Simulation summary

Q: What does transition-state theory on optB88-vdW//r²SCAN+rVV10 give for MoCl5 adsorbed on a full inhibitor layer of (dimethylamino)trimethylsilane (bound by SiMe3(NMe2) → SiC5H14N* + ½ H2; 1.9 per nm²), less one molecule per cell, on clean Ir(111) surface (1.59 nm² supercell) (remark: not checked against measurements; with estimated vibrations)?
A: The Arrhenius activation energy for molecular desorption (400 °C) is 3.59 eV, the log10 of the molecular desorption rate constant in s⁻¹ at 250 °C is -15.5, the log10 of the molecular desorption rate constant in s⁻¹ at 400 °C is -7.8 and the log10 of the molecular desorption rate constant in s⁻¹ at 550 °C is -2.9.

Q: What does optB88-vdW//r²SCAN+rVV10 give for the reaction MoO2Cl2 → MoO2Cl* + Cl* at a full inhibitor layer of aniline (bound by aniline → C6H6N* + ½ H2; 3.5 per nm²), less one molecule per cell, on W(110) with a (2×1) overlayer of 0.5 ML O in threefold hollow sites (1.70 nm² supercell) (remark: not checked against measurements)?
A: The ΔE, separated reactants → adsorbed products is -1.94 eV.

Task: estimate the rev-vdW-DF2//r²SCAN+rVV10 result for the reaction Ru(dmpd)* + H2 → RuH* + Hdmpd on amorphous WO3 with 4.1 OH per nm² (a model of tungsten's native oxide), carrying the product of O-H* + Ru(dmpd)2 → O-Ru(dmpd)* + Hdmpd (1.46 nm² cell) (remark: not checked against measurements; one patch of a glass that a learned potential made; the precursor's own reaction is doubtful).
Answer: E_a from the adsorbed state 0.33 eV, E_TS relative to the separated reactants -0.12 eV and ΔE, separated reactants → adsorbed products -0.29 eV

Task: estimate the transition-state theory on rev-vdW-DF2//r²SCAN+rVV10 result for H2 adsorbed on hydroxylated monoclinic ZrO2(-111), with 4.5 bridging OH per nm², carrying the product of O-H* + MoO2Br2 → O-MoO2Br* + HBr (supercell area 1.33 nm², p_gas = 10 Pa) (remark: not checked against measurements).
Answer: log10 θ_mol,eq (fractional, non-reactive) at 250 °C -8.2

Q: What does transition-state theory on HSE06-D3(BJ)//r²SCAN+rVV10 give for dicarbonyl(cyclopentadienyl)(ethyl)ruthenium adsorbed on a full inhibitor layer of bis(dimethylamino)dimethylsilane (bound by SiMe2(NMe2)2 + H* → SiC4H12N* + C2H7N; 2.1 per nm²) on amorphous SiO2 with 4.1 OH per nm² (1.45 nm² cell, gas at 10 Pa) (remark: not checked against measurements; one patch of a glass that a learned potential made; the slab has a lower form; with estimated vibrations)?
A: The log10 θ_mol,eq (fractional, non-reactive) at 250 °C is -7.1.

Q: What does r²SCAN+rVV10 give for the reaction Si(NCO)4 → Si(NCO)3* + NCO* at a full inhibitor layer of (dimethylamino)trimethylsilane (bound by SiMe3(NMe2) → SiC5H14N* + ½ H2; 1.9 per nm²), less one molecule per cell, on clean Ru(0001) surface (1.57 nm² supercell) (remark: an unconfirmed saddle)?
A: The Bader partial charge on the reacting Si atom in the transition-state structure is 2.73 e and the Bader partial charge on the reacting N atom in the transition-state structure is -1.24 e.

Q: What does r²SCAN+rVV10 give for the reaction O-[C3H9Si]* + MoCl5 → O-MoCl4* + [C3H9Si]Cl at a full inhibitor layer of (dimethylamino)trimethylsilane (bound by SiMe3(NMe2) + H* → SiC3H9* + C2H7N; 3.1 per nm²), less one molecule per cell, on hydroxylated monoclinic HfO2(-111), with 2.3 terminal OH and 2.3 bridging OH per nm² (1.31 nm² cell) (remark: not checked against measurements; other bonds change too; the reference layer relaxed to a lower form)?
A: The E_TS relative to the separated reactants is -0.61 eV, the E_a from the adsorbed state is 0.79 eV, the ΔE, separated reactants → adsorbed products is -2.40 eV and the ΔE_rxn (separated reactants → separated products) is -2.09 eV.

Q: What does optB88-vdW//r²SCAN+rVV10 give for MoO2Cl2 adsorbed on (NH2 + H)/Si(100)-(2×1) (1 NH2 and 1 H per dimer, all NH2 on the same side of the row) (1.18 nm² supercell) (remark: not checked against measurements)?
A: The adsorption energy for molecular (undissociated) adsorption, negative if favorable is -1.22 eV.

Q: What does optB88-vdW//r²SCAN+rVV10 give for the reaction Mo(CO)6 → Mo(CO)5* + CO* at a full inhibitor layer of pyrrole (bound by pyrrole → C4H4N* + ½ H2; 3.9 per nm²) on clean (100) surface of TiN (1.78 nm² supercell) (remark: not checked against measurements; from a constrained structure, not a true saddle; the inhibitors move aside, over an unknown barrier)?
A: The E_TS relative to the separated reactants is 1.53 eV, the E_a from the adsorbed state is 2.23 eV and the shift of the transition-state energy by the inhibitor, inhibited less uninhibited surface, each at its best site is 2.34 eV.

Q: What does RPBE//r²SCAN+rVV10 give for the reaction Ru(EtCp)2 → C14H17Ru* + H* (by C-H scission; Ru(EtCp)2 = bis(ethylcyclopentadienyl)ruthenium) on non-crystalline RuO2 skin on Ru(0001) carrying 3.8 OH groups per nm² (native oxide of ruthenium, modelled) (1.57 nm² supercell) (remark: r2SCAN+rVV10 missed its lab check on barriers; an approximate top, which may be no true saddle; its electronic state is in doubt; one patch of a glass that a learned potential made)?
A: The E_a from the adsorbed state is 0.85 eV and the E_TS relative to the separated reactants is 1.37 eV.

Task: estimate the transition-state theory on HSE06-D3(BJ)//r²SCAN+rVV10 result for the reaction O-H* + MoO2Cl2 → O-MoO2Cl* + HCl at a full inhibitor layer of 3-hexyne (bound by hexyne + H* → C6H11*; 2.8 per nm²), less one molecule per cell, on model of the native oxide film on cobalt, wurtzite CoO(0001) with bridging OH at a surface density of 5.7 nm⁻² (supercell area 1.40 nm², p_gas = 10 Pa) (remark: not checked against measurements; other bonds change too; with estimated vibrations).
Answer: log10(k_rev/s⁻¹) at 400 °C 9.1

Q: What does transition-state theory on optB88-vdW//r²SCAN+rVV10 give for the reaction HfCp(NMe2)3 → Hf(C5H5)(NMe2)2* + NMe2* (HfCp(NMe2)3 = (cyclopentadienyl)tris(dimethylamido)hafnium) on clean Cu(100) surface (supercell area 1.01 nm², p_gas = 10 Pa) (remark: r2SCAN+rVV10 missed its lab check on sticking probabilities; crowded by its periodic images)?
A: The log10(k_rev/s⁻¹) at 250 °C is 2.8.